DFT results

[r²SCAN] amorphous InGaZnO4 of low density (5.24 g/cm³), O atom (bonded to 1 In and 3 Zn; 3.75 Å from the defect) at an O vacancy (charge 0; the missing O was bonded to 1 In, 1 Ga and 1 Zn; nearest metals Ga at 1.5 Å, In at 1.9 Å, Zn at 3.0 Å, Zn at 3.4 Å and Zn at 3.7 Å) (remark: such values missed their lab check; a learned potential made the glass): ¹⁷O quadrupolar coupling constant C_Q = 2.22 MHz, asymmetry parameter η of the electric field gradient tensor = 0.61